First-principles data

At the DFT-PBEsol level, Mg2ScNbO6 (space group C2/m, No. 12) shows an energy of formation of -2.9 eV per atom.
According to DFT-r2SCAN, TaZr3Ga2 (space group Fmm2, No. 42) has an energy of formation of -0.5 eV per atom.
At the DFT-PBEsol level, Au2Ag8InSb (space group C2/m, No. 12) shows an energy of formation of 0.0 eV per atom.
According to DFT-HSE06, Cd6Be2Se5Te3 (space group P3m1) has an energy of formation of -0.6 eV per atom.
According to DFT-r2SCAN, NiPdSn (space group I4/mmm, No. 139) has an energy of formation of -0.2 eV per atom.
According to optPBE-vdW, D022 VNi3 has an energy of formation of -0.2 eV per atom.
According to optB86b-vdW, ZnZr2N (space group R3m, No. 160) (remark: doubtful: it includes the strain energy of another functional's geometry) has an energy of formation of -1.1 eV per atom.
According to DFT-HSE06, LaBiAl2O6 (space group R3, No. 146) has an energy of formation of -2.8 eV per atom.
According to PET-OMat-S (machine-learned potential), K2Li2HfSe4 (space group C2/m) has an energy of formation of -1.3 eV per atom.
At the optB88-vdW level, RuAuZnSn (space group F-43m, No. 216) shows an energy of formation of 0.1 eV per atom.
At the DFT-r2SCAN level, Mg3Sc4Ta (space group P4/mmm, No. 123) shows an energy of formation of 0.0 eV per atom.
At the DFT-HSE06 level, Sc2HfO (space group Cmmm, No. 65) shows an energy of formation of -1.5 eV per atom.
At the DFT-PBEsol level, PtNiSi2 (space group Pmn2_1, No. 31) shows an energy of formation of -0.6 eV per atom.
According to rVV10, HfZrTiO6 (space group P3m1) has an energy of formation of -3.2 eV per atom.
According to DFT-r2SCAN, TaWMoAs3 (space group R3, No. 146) has an energy of formation of -0.3 eV per atom.
At the SevenNet-l3i5 (machine-learned potential) level, Cr3SnGe2 (space group P6/mmm) shows an energy of formation of 0.0 eV per atom.
According to DFT-r2SCAN, PbZn3S3Te (space group P3m1, No. 156) has an energy of formation of -0.7 eV per atom.
At the DFT-HSE06 level, Zr6Al2P (space group P-62m, No. 189) shows an energy of formation of -0.7 eV per atom.
At the DFT-r2SCAN level, CaAl2La (space group Fm-3m, No. 225) shows an energy of formation of -0.3 eV per atom.
At the DFT-PBEsol level, Au2In3Sb (space group P-4m2) shows an energy of formation of -0.2 eV per atom.
According to optB86b-vdW, BaHfRuAs2 (space group I-4m2, No. 119) (remark: doubtful: it includes the strain energy of another functional's geometry) has an energy of formation of -0.9 eV per atom.
According to DFT (LDA), AgCuCdSnSe4 (space group I-4, No. 82) has an energy of formation of -0.3 eV per atom.
At the WC level, Ba2Y2AgAuSe2Te4 (space group Amm2) (remark: doubtful: it includes the strain energy of another functional's geometry) shows an energy of formation of -1.4 eV per atom.
According to DFT-HSE06, Gd2O3 (gadolinium sesquioxide) (space group R-3c, No. 167) has an energy of formation of -3.5 eV per atom. Experimentally, Gd2O3 (phase not stated) has a formation enthalpy of -1816 kJ/mol (from heat of combustion of Gd metal, per Gd atom).